Computed values

formula & space group & case & method & remark & result \\
\hline
bond scission step SiH2I2* → SiH2I* + I* on the Co/Si-terminated (100) facet of CoSi at an initial coverage of 8.5 Cl* per nm² & - & in-plane cell area 1.17 nm² & harmonic transition-state theory on optB88-vdW//rev-vdW-DF2 & the same calculation in rev-vdW-DF2 missed its lab check on clean surfaces' barriers; the surface itself rearranges; it may split as it lands; the saddle has no imaginary mode on a rigid slab; the layer rearranges into a higher form than its reference, and a lower one may exist; the barrier may be too low, as DFT didn't follow the whole path & log₁₀ of the forward rate constant kf (s⁻¹) at 200 °C -17.2; log₁₀ of the forward rate constant kf (s⁻¹) at 300 °C -12.3; log₁₀ of the forward rate constant kf (s⁻¹) at 400 °C -8.8 \\
nonpolar layered hexagonal AlN with its layers held flat and silicon substituting for 2.08% of the cations and carbon for 2.08% of the anions & - & cell and ions relaxed to zero stress, single Al47SiCN47 SQS cell & r2SCAN+rVV10 & - & volume per cation site 19.38 Å³; lattice parameter ratio c/a 1.261 \\
the aqueous cleavage of the Si-N bond of Si(NHSiH3)(NH2)2-NHSiH3 (a cluster model of silicon nitride) by water (helped by NH3) & - & 3 further explicit waters, etchant at 1 mol/L, associative path & ωB97M-V/C-PCM//B3LYP-D4 & this method missed its lab check & ΔG of the product complex vs. separated reactants (25 °C) -12.0 kJ mol⁻¹ \\
amorphous ternary oxide containing indium and gallium in a mole ratio of 1 to 2 & - & Ga atom (bonded to 5 O; 3.95 Å from the defect) at interstitial H (charge -1; as H on metal; nearest metals In at 1.8 Å, In at 2.0 Å, Ga at 2.7 Å, Ga at 2.9 Å and Ga at 3.0 Å) & LAK on r2SCAN geometries & such values missed their lab check; a learned potential made the glass; usually not the lowest form at this charge; the sign means little, as η is near 1 & ⁷¹Ga quadrupole coupling constant (C_Q) 16.2 MHz \\
BN & F-43m & Ir on B's site, in the growth that favours it most, with chemical potentials relative to the elements of 0 eV for Ir and -1.6 eV for B & r2SCAN with HSE06 band edges & not converged with the cell's size; an unsure finite-size correction; not checked against measurements & charge-state +2 formation energy (EF at the VB maximum) 6.76 eV; charge-state -3 formation energy (EF at the VB maximum) 27.75 eV \\
OsAl & Pm-3m & Ru on Os's site, rich limits set by the pure elements or spontaneous vacancies, ignoring other compounds & DFT-r2SCAN & not checked against measurements & solution energy of Ru under Os-rich conditions, relative to bulk Ru -0.53 eV; solution energy of Ru under Al-rich conditions, relative to bulk Ru -1.41 eV \\
interstitial H at the Σ5 (310)[001] symmetric tilt grain boundary in θ-CuAl2 & - & 2.2 solute atoms per nm² & LAK + Landauer transport & the same calculation in r2SCAN missed its lab check on pure metals' clean boundaries; may include another fault beside the boundary; the solute hardly binds there; the solute's site lies off the boundary plane; may not be converged & ΔRA relative to the clean boundary 0.075 fΩ m²; specific resistance 0.599 fΩ m²; average probability of electron reflection 35.2 %; area-normalized Landauer conductance 0.5881 ×10¹⁵ S/m² \\
a-AlOF & - & ligand transfer F* + SiBr4 → Br* + SiFBr3, which hands Br to a top Al atom (originally bonded to 4 F and 2 O), surface area of 1.39 nm² per cell & HSE06-D3(BJ)//r2SCAN+rVV10 & r2SCAN+rVV10 missed its lab check on barriers; a lower path may exist; includes a rearrangement after desorption; one site of one small amorphous model; the barrier may be largely the molecule's release from another site; the starting site has a lower form & highest overall barrier between any state and a later state, with the desorption step counted 1.42 eV \\
gallium nitride (GaN) & - & Ge atom occupying a Ga lattice site adjacent to a N vacancy defect, M_tot = 0 μ_B at q = +2, M_tot = 1 μ_B at q = +1, metastable state at q = +1 & DFT-HSE06 & the pair isn't bound at some charges & mass-weighted lattice relaxation ΔQ between the +2 and +1 charge states 3.63 amu^½ Å; largest atom displacement on changing charge state, +2/+1 0.23 Å \\
Te on Si's site near the interface of pseudomorphic Si0.75Ge0.25 on Si(001) & - & 2.1 Å into the Si0.75Ge0.25 from interface 1, site bonded to 4 Si & DFT-HSE06 & one site in one model; shallow levels aren't counted; includes a wider rearrangement of the stack & energetically favoured charge state with EF at the top of the Si0.75Ge0.25 valence band 2 e; stable defect charge state at EF = EC of Si0.75Ge0.25 0.00 e \\
Y2O3 (amorphous) & - & reaction Y-O + HCl → Y-Cl + H-O of one molecule with one Y-O bond, at one representative 2.22 Å Y–O bond, attacked Y coordinated by 6 O, leaving O by 4 Y at 104°, 106° and 135° to that bond & r2SCAN on r2SCAN+rVV10 geometries & the same calculation in r2SCAN+rVV10 missed its lab check on reaction energies; a learned potential made the glass; other bonds change too; the search is unsure in glasses with a metal; the molecule falls apart with no barrier; the attacked bond doesn't fully break; counted from a lower form of the glass & energy change on reaction, starting from the free gas and the gas-free glass (negative when favoured) -0.18 eV \\
Mg- and Ta-codoped o-ZrO2 (Pca2₁), Mg at 6.25% and Ta at 12.5% of the cation sublattice & - & mechanically free, single SQS configuration Zr26Ta4Mg2O64, uniform polarization flip, spacer layers turn polar and polar layers turn into spacers & DFT (LDA) & not checked against measurements & energy of the polarization-reversed state with respect to the starting state, for a fixed dopant arrangement 0.3 meV per formula unit; switched charge density along c divided by two (Ps) 55.4 μC/cm² \\
A-type lanthana & - & Hf atom occupying a La lattice site adjacent to a native O interstitial, charge 0, spin 1/2, about Cs symmetry, nucleus: La with 7 O at 2.37 to 2.72 Å, 2.42 Å from the atom with the most spin & DD-PBE0 on HSE06 geometries & this charge is never the stable one & Voronoi spin population of the atom 0.015 electrons \\
wz-AlN:Li,Hf with 4.17% Li and 8.33% Hf as percentages of all cation sites & - & zero pressure, single Al42Hf4Li2N48 SQS realization, lowest switching path found with all atoms free to move independently, 48 f.u. & HSE06 on r2SCAN+rVV10 geometries & not checked against measurements & switching barrier Eb 68.8 meV per formula unit \\
SiIN(CH3)2/Mo5Si3(110) (Si-terminated) & - & - & rev-vdW-DF2 & this method missed its lab check & formation energy with respect to gaseous CH4, NH3, SiH4, HI and H2 -0.65 eV \\
fluorinated monoclinic HfO2(-111), with 18.3 F per nm², after 4.6 exchanges per nm² of O for 2 F & - & one impact of a neutral 25 eV Ar atom, incident along the normal, on a line that passes 0.85 Å from F 2.1 Å below the top and 1.61 Å from Hf 2.9 Å below the top, slab at 0 K, depths below the host's highest atom, negative above it & r2SCAN molecular dynamics & the total energy wasn't well conserved; one trajectory, not a mean & slab KE at t = 1.2 fs 0.00 eV; slab KE at t = 7.1 fs 0.00 eV; slab KE at t = 13 fs 0.00 eV; slab KE at t = 18.9 fs 0.00 eV; slab KE at t = 24.8 fs 0.04 eV; slab KE at t = 30.9 fs 0.84 eV \\
amorphous ternary oxide containing indium and zinc in a mole ratio of 1 to 5 & - & O atom (bonded to 4 Zn; 3.28 Å from the defect) at interstitial H (charge -1; as a hydroxyl; nearest metals Zn at 2.0 Å, Zn at 2.3 Å, Zn at 2.5 Å, Zn at 2.5 Å and Zn at 2.8 Å) & DFT-r2SCAN & not checked against measurements; a learned potential made the glass; it may ionize in a larger cell; metals trap two of the electrons, and in HSE06 such forms are almost never as stable as charge +1; without the cell's charged background, about 0.2 eV higher per unit of positive charge; with the core hole its sign may differ & initial-state oxygen 1s core-electron binding energy minus its mean value in the film without defects -0.14 eV; initial-state chemical shift of the O 1s XPS binding energy from the same atom's defect-free value -0.30 eV \\
magnesium oxide (MgO) & - & Li atom occupying a Mg lattice site adjacent to a Li atom occupying a Mg lattice site, charge -1, spin 1/2, about C2v symmetry, nucleus: Mg with 6 O at 2.04 to 2.13 Å, 2.1 Å from the atom with the most spin, mean of 2 alike & DFT-HSE06 & HSE06, which gave the structure, may spread the hole too far; the isotropic part lacks core polarization & magnesium-25 hyperfine interaction along the principal axis of weakest coupling 2.77 MHz; ²⁵Mg principal hyperfine coupling constant of intermediate magnitude 4.53 MHz; largest-magnitude principal value of the ²⁵Mg hyperfine tensor 4.57 MHz \\
(OH + H)/AlN(10-10) at full coverage (one OH atop each surface Al, one H atop each surface N) & - & gain peak (mostly the N-H stretch of hydrogen-bonded NH bonded to three Al) in the infrared difference spectrum (after less before, reacting groups only, field normal to the surface, 20 cm-1 line width) of the step O-H* + HfCl4 → O-HfCl3* + HCl, in-plane cell area of 0.9 nm² & r2SCAN+rVV10 & the product may have lower forms & harmonic vibrational wavenumber ν̃ 3279 1/cm \\
rhodium silicide (RhSi) & #62 & interstitial Br diffusion, resting state: Br_Si + kicked-out Si & r2SCAN+rVV10 on rescaled r2SCAN geometries & not checked against measurements; the lowest interstitial has a host atom off its site, which may take a high barrier to reach; the small cell strains the interstitial, raising its energy; the small cell strains the saddle, raising its energy; a lower path may have been missed & migration barrier for 3D diffusion without ZPE correction 2.45 eV; ZPE-corrected 3D migration barrier (ZPE from r2SCAN) 2.45 eV \\
the gas-phase oxidative addition Rh(acac) + SiHCl3 → RhH(SiCl3)(acac) & - & acac: acetylacetonate & ωB97X-D3(BJ) & the bond is only partly broken in the product & Hirshfeld charge of the rhodium atom in the product 0.21 e \\
gaseous NEt & - & name: ethylnitrene & binary-encounter-Bethe (BEB) theory on G0W0 levels//ωB97X-D3(BJ) & this method missed its lab check & σ_max (total electron-impact ionization) 7.50 Å² \\
interstitial N near the a-Al2O3/a-InGaZnO4 interface & - & 1.1 Å into the amorphous InGaZnO4 from interface 1, bonded to 1 Ga + 2 O at charge +3, bonded to 1 Al + 1 Ga + 1 O + 1 Zn at charge -1 & HISS & one site in one model; the same calculation in HSE06 missed its lab check & effective correlation energy U (negative for negative-U behavior), charge state +1 0.41 eV; effective correlation energy U (negative for negative-U behavior), charge state 0 0.35 eV \\
the aqueous conversion of [Cd(C3H2O4)(OH)(H2O)3]⁻ (distorted trigonal bipyramidal, singlet, ligand bound by 1 carboxyl O) to [Cd(C3H2O4)(OH)(H2O)2]⁻ (tetrahedral, singlet, ligand bound by 1 carboxyl O) & - & balanced by liquid water; ligand, in any protonation state: malonate & LC-ωPBE-D3(BJ)/SMD//B3LYP-D4 with no outer waters & not checked against measurements & standard-state Gibbs free energy change (25 °C) -6.1 kJ mol⁻¹ \\
Pca2₁ HfO2 with 6.25% Gd on cation sites, compensated by vacancies on 1.56% of O sites & - & (001) layer under equibiaxial strain of 0%, one Hf30Gd2O63 special quasi-random cell, domain-wall-free switching with interchange of spacer and polar sublayers & r2SCAN+rVV10 & 4f levels left out & V/N_cation at the transition state 33.89 Å³; calculated band gap Eg (at the transition state) 3.8 eV \\
a-SiO2 with OH coverage of 4.1 nm⁻² & - & Br atom (in a molecule with no bond to the surface; bonded to Ti; one of 4 alike) of intact adsorbed TiBr4, adsorption density 0.69 nm⁻² & r2SCAN ΔSCF on r2SCAN+rVV10 geometries & its lab check passed, but had no case like this; one small patch, and a learned potential made the glass; the surface is metastable, as it has a lower form & Br 3d5/2 core-level binding energy (CLBE, from the surface's pre-adsorption vacuum level, aligned to one measured peak) 75.31 eV \\
theta-aluminum oxide & - & interstitial H, net spin moment: 0 μB for charge +1, 1 μB for charge 0 & DD-r2SCAN & one charge is never the lowest (negative U); from an extrapolated curve; such values missed their lab check & E_rel (q = 0, from the q = +1 geometry) 2.76 eV; Huang-Rhys parameter for charge state 0, from the relaxed geometry of charge state +1 35 \\
clean Si(001)-2×1 & - & band of the antisymmetric Ge-H stretch of GeH2 bonded to two Ge (one mode per cell) at the reacting site after the step Ge2H6(g) → Ge2H5* + H* (at neighbouring atoms of two dimers in one row (bare Si and bare Ge)), 2.4 nm² cell & rev-vdW-DF2 & the product may have lower forms & harmonic vibrational wavenumber ν̃ 2063 1/cm \\
otherwise H-covered 3C-SiC(001)-2×1 & - & reaction H2O(g) → OH* + H* (dissociative adsorption) at the two atoms of one dimer (bare Si and bare Si), A = 1.52 nm² per surface cell & rev-vdW-DF2//r2SCAN+rVV10 & not checked against measurements & adsorption energy before reaction (negative if bound) -1.10 eV; E(product) − E(separated reactants) -3.60 eV \\
Ti on Ni's site in amorphous Ni50Ta50 & - & mean over sites & PBEsol on r2SCAN geometries & not checked against measurements; a learned potential made the glass; only 2 sites gave a value; sites were chosen for an easy hop of the host's atom & defect-pair binding energy with a neighbouring V_Ni (positive: attractive, negative: repulsive) 0.10 eV \\
SnO2 (P42/mnm) with a substitutional manganese concentration of 1.1×10²¹ cm⁻³ (4.17% of the tin positions) & - & periodic dopants in the neutral charge state, lattice vectors of the r2SCAN-relaxed undoped host, spin-orbit effects omitted & DFT-r2SCAN & not checked against measurements & majority-channel Mn d-level centroid in the conduction band, E − E_VBM 2.21 eV; lower edge of the majority-spin Mn d band in the conduction band relative to the VBM 2.14 eV; top of the majority-spin Mn d level in the conduction band above the valence band edge 2.26 eV; fractional occupation of the majority-spin Mn d level in the CB 0.0 %; Mn site-projected fraction of the majority-channel Mn d-like CB states 57 % \\
single Ta adatom at a type-A step edge (square microfacet) of Rh(111) & - & - & RPBE & the adatom is metastable, as it's lower once it enters or rearranges the surface & adatom energy at the step bottom relative to the terrace -1.082 eV \\